C5H10N3O4P (space group P-1, triclinic) / r2SCAN+rVV10 shifted to the HSE06 gap / onset of direct absorption at 1 per μm: 4.32 eV / theoretical onset above band gap: 0.08 eV / onset of direct absorption at 10 per μm: 4.33 eV / direct absorption at 589 nm: 0.00 per μm / efficiency of an ideal solar cell 0.5 μm thick by direct absorption: 0.0 %